r²SCAN+D3(BJ) predicts that Te substituting for Br in PdSe6Br2 (space group P-1) (1 in 6) has a net spin moment of the cell of 1 μB and a largest spin moment on one atom of 0.275 μB.

HISS gives a (100) slab of tetragonal BaBiS2F (space group P4/nmm, tetragonal) (10.3 Å film) a computed smallest direct gap of 0.719 eV.

DFT (r2SCAN) gives Al_{Zn} in tetragonal yttrium nickel zinc germanide (Y2Ni3ZnGe4) (space group P-4m2, tetragonal) (1 in 4) a density of states within about 0.4 eV of the Fermi level of 0.371 states/eV per atom.

DFT (LDA) predicts that a (101) slab of alpha-tellurium dioxide (space group P41212, tetragonal) (12.2 Å film) has an electron affinity of 3.8 eV.